First-principles data

According to ωB97X-D3(BJ), an intermediate of the gas-phase ligand exchange AlCl3 + Al(N(CH3)2)3 → Al(N(CH3)2)Cl2 + Al(N(CH3)2)2Cl (total spin 0, having both the existing and the new bonds) has a S − ΣS(free reactants) at 298 K, 1 bar of -181.1 J/(mol K) and a Hirshfeld partial charge summed over the first reactant's atoms of -0.08 e.
At the DFT-r2SCAN level, CsCl-type NiAl(110) / 27.6 O atoms nm⁻² / CsCl-type NiAl(110) (bottom-up layer sequence, 0° between close-packed rows) (remark: this method missed its lab check; an idealized interface; the parted faces rebuild; it has moments that may be an artifact; a lower structure may exist) shows a W$_{sep}$ (weakest cleavage plane) of 2.20 J/m2.
According to ωB97X-D3(BJ), gaseous Rh(SiH3)(CO)4 (name: tetracarbonyl(silyl)rhodium) has a Rh–Si separation of 2.399 Å, a shortest center-to-ligand Rh-C distance of 1.951 Å, a center-to-ligand d$_{max}$(Rh–C) of 1.982 Å, a smallest ∠(C–Rh–C) of 97 deg, a ∠(C–Rh–C)_max of 119 deg and a smallest angle between Rh–C and Rh–Si bonds at the same Rh atom of 83 deg.
At the a collision-limit estimate on ωB97M-V//PBE0-D3(BJ) level, the gas-phase reaction InCl2(OPh) → InCl2 + OPh (remark: not checked against measurements) shows a maximum possible log10 k∞ at 200 °C, k∞ in s⁻¹ of -5.2, a maximum possible log10 k∞ at 300 °C, k∞ in s⁻¹ of -0.9 and a maximum possible log10 k∞ at 400 °C, k∞ in s⁻¹ of 2.1.
According to RPBE on rescaled r2SCAN geometries, B$_{i}$ in cubic Pt [Fm$\bar{3}$m, #225] (lowest-energy site, B coordinated by 6 Pt, B from B$_2$H$_6$ with H$_2$ released) (remark: the same calculation in r2SCAN missed its lab check on heats of solution; run without spin, though r2SCAN would give the crystal moments) has a heat of solution without zero-point correction of -0.29 eV and an E$_{sol}$ incl. r2SCAN ZPE of -0.61 eV.
According to DFT-r2SCAN, an H atom (of a hydroxyl; nearest O at 0.976 and 2.03 Å; its O has Zn at 2.09 Å (which has 4 O), Zn at 2.13 Å (5 O), In at 2.19 Å (6 O)) at interstitial H (charge -1; as a hydroxyl; nearest metals Zn at 2.3 Å, Zn at 2.5 Å, Zn at 2.6 Å, In at 2.7 Å and Zn at 3.0 Å) in amorphous indium-zinc oxide (1:3 In:Zn) (remark: such values missed their lab check, which had only other elements; a learned potential made the glass; it may ionize in a larger cell; metals trap two of the electrons, and in HSE06 such forms are almost never as stable as charge +1) has a ²H quadrupole coupling constant C_Q of 0.269 MHz and a quadrupole asymmetry parameter η of 0.04.
According to ωB97M-V/SMD//B3LYP-D4, the breaking of the silicon-silicon bond in SiH(SiH$_3$)F-SiH$_3$ (a molecular model of silicon) by liquid water (associative mechanism, in pure water, 3 extra water molecules treated explicitly) (remark: this method missed its lab check) has an overall free-energy barrier ΔG‡ (25 °C, largest climb from the reactants or any earlier minimum) of 91.3 kJ/mol and a log10 k (Eyring, per bond, k in s⁻¹, 25 °C, pure water) of -3.2.
According to B2GP-PLYP-D3(BJ)//ωB97X-D3(BJ), the formation of the HfO⁺/OH⁻ ion pair in electron collisions with free HfO(OH) molecules (remark: not checked against measurements) has a thermochemical threshold at 0 K of 10.73 eV.
According to transition-state theory with Eckart tunneling on CCSD(T)//ωB97X-D3(BJ), SnCl$_4$ + HI → SnCl$_3$I + HCl (gas-phase protonolysis) (remark: the same calculation in ωB97M-V missed its lab check on rates; its basis overbinds saddles with such heavy atoms, so the barrier is probably too low) has a log10 k at 100 °C (high-pressure limit, k in cm³ molecule⁻¹ s⁻¹) of -23.9, a log10 k at 200 °C (high-pressure limit, k in cm³ molecule⁻¹ s⁻¹) of -21.5, a log10 k at 300 °C (high-pressure limit, k in cm³ molecule⁻¹ s⁻¹) of -20.0 and a log10 k at 400 °C (high-pressure limit, k in cm³ molecule⁻¹ s⁻¹) of -18.8.
At the r2SCAN + T-matrix and Boltzmann transport level, Ta$_{Al}$ in corundum (Al$_2$O$_3$) (+2 charge state, 1 × 10²⁰ defects per cm³, excluding scattering by free carriers, isotropic average) (remark: this method missed its lab check on dopants that give free carriers; the defect's scattering is probably a little low; may not be converged in the phonon mesh) shows a reduction in lattice thermal conductivity at 300 K of 36 % and a defect-induced thermal resistivity at 300 K of 14 m K/kW.
At the optB88-vdW on rev-vdW-DF2 geometries level, an ordered monolayer of the phosphonic acid C11H25O3P (R-PO(OH)2 → RPO3H* + H*, R = undecyl, H* on a surface anion) on bare Cu2O(111) (3.23 molecules per nm², 1 per cell) (remark: this kind of calculation missed its lab check; such changes were mostly too negative; a non-stoichiometric surface may be more stable; includes a rearrangement of the surface) shows a vacuum level shift ΔE$_{vac}$ on coating, excluding band bending of -0.84 eV.
According to DFT-r2SCAN, interstitial O in amorphous In-Ga-Zn oxide (In:Ga:Zn = 3:1:1) (at a site where it rests at charge 0 as a peroxide ion, with O bonded to In at 2.16 Å, In at 2.26 Å, In at 2.42 Å, and O bonded to In at 2.23 Å, In at 2.30 Å, In at 2.35 Å, Fermi level at the conduction band minimum, against ½O2) (remark: a learned potential made the glass; not checked against measurements, and a related check on crystals missed; one site in one model) has an E$_f$ (q = 0) of 0.54 eV and an E$_f$ (q = -2) of 0.02 eV.